Calculated properties

According to r2SCAN+rVV10, CuIn<sub>2</sub>LiSe<sub>4</sub> in I-4 has a total magnetic moment per atom of 0.0 Bohr magnetons per atom.